crystal, system, theory, remark, result
gaseous Zr(GeH3)(NMe2)3, name: tris(dimethylamido)(germyl)zirconium, ωB97X-D3(BJ), -, zero-point energy EZP 7.322 eV
"V_Ga close to the coherent Al0.5Ga0.5N/GaN(0001) heterointerface, Al0.5Ga0.5N strained to GaN", "3.6 Å into the GaN from interface 1 (Ga-face (0001) GaN against Al0.5Ga0.5N), site bonded to 4 N", HISS, one site in one model; the same calculation in HSE06 missed its lab check, "Et − Ev (0/-1), GaN 1.81 eV; Et − Ev (-1/-2), GaN 2.27 eV; Et − Ev (-2/-3), GaN 2.70 eV"